{"formula": "Cs1 Li4 Rb1 Sb2", "sg": "Pmm2, orthorhombic", "xc": "mBJ", "effective mass of electrons [mₑ]": 0.34}
{"formula": "Hg1 La1 O1 P1", "sg": "P4/nmm, tetragonal", "xc": "SCAN+rVV10", "remark": "doubtful: the gap is so narrow that the bands may be inverted", "effective mass of electrons [mₑ]": 0.23}
{"formula": "Br1 Cd2 Cl3", "sg": "Pmm2, orthorhombic", "xc": "MGGAC", "effective mass of electrons [mₑ]": 0.40}
{"formula": "Ba1 O6 Rh1 Sb1", "sg": "P312, trigonal", "xc": "mBJ", "remark": "doubtful", "effective mass of electrons [mₑ]": 3.64}
{"formula": "As1 Mg2 P3", "sg": "C2, monoclinic", "xc": "HSEsol+SOC", "effective mass of electrons [mₑ]": 0.19}
{"formula": "MgCdSeS", "sg": "P1", "xc": "DFT-r2SCAN", "effective mass of electrons [mₑ]": 0.19}
{"formula": "As1 Ba2 Lu1 O6", "sg": "Fm-3m, cubic", "xc": "DFT (LDA)", "effective mass of electrons [mₑ]": 0.37}
{"formula": "Al3 Ga1 P2 Sb2", "sg": "P-4m2, tetragonal", "xc": "WC", "effective mass of electrons [mₑ]": 0.39}
{"formula": "Cd3 Cl1 I2 Sb1", "sg": "Pm, monoclinic", "xc": "EV93", "effective mass of electrons [mₑ]": 0.20}
{"formula": "Cs1 Cu1 Na4 O2 Se1", "sg": "P4/mmm, tetragonal", "xc": "PBEsol+U", "effective mass of electrons [mₑ]": 0.53}
{"formula": "Sc1 Sr1 Te3", "sg": "C2/m, monoclinic", "xc": "DFT-r2SCAN", "effective mass of electrons [mₑ]": 0.79}
{"formula": "F6 Hg1 Rb2 Zn1", "sg": "Fm-3m, cubic", "xc": "DFT-PBEsol", "effective mass of electrons [mₑ]": 0.41}